Calculated properties

Crystal, Symmetry, Theory, Lowest optical phonon at the zone centre (negative if imaginary) [cm⁻¹]
MnFe2PtNi2, "C2/m, no. 12", PET-OMat-S (machine-learned potential), 117.7